1. zinc-blende SiC (3C, F-43m) with 3.7% In substitution on the C sublattice (1.8×10²¹ dopants/cm³), periodic array of neutral dopants, at the undoped r2SCAN lattice, no spin-orbit coupling: HSE06 on r2SCAN geometries (remark: not checked against measurements; dopant states pin the Fermi level, so the carrier count is an estimate) shift on doping of the second-lowest level into which the valence band edge splits (majority spin) 1.946 eV